Calculations on tetragonal Al₂Co₃Cd (P4/mmm, tetragonal) with DFT (LDA) yield an electronic DOS in a window of about ±0.2 eV centered on the Fermi energy of 0.568 states/eV per atom.